BEEF-vdW run on TiNbSn2As2 in P4mm finished: atomic volume = 20.4 Å3/atom
GW (G₀W₀@r2SCAN) run on CaCd2ZnSe4 in R3m, pressurized to 4 GPa finished: calculated lowest direct band-gap energy E_dir = 2.059 eV
r²SCAN run on Ga2AlPAs2 in P3m1, (0001) in-plane biaxial strain of -0.75% finished: a-axis lattice constant = 3.930 angstrom, c = 9.732 angstrom, density ρ = 4.430 g cm⁻³, average nearest-neighbor distance = 2.401 angstrom, shortest bond length from Ga to its first coordination sphere = 2.370 angstrom, d_max from Ga to its first coordination shell = 2.444 angstrom
GGA-PBEsol run on Ba2CaTa2O8 in R-3m (remark: doubtful: the cell and its end members may not have kept one structure) finished: mixing energy relative to Ba3Ta2O8 and Ca3Ta2O8 in the R-3m structure = 50.01 meV/atom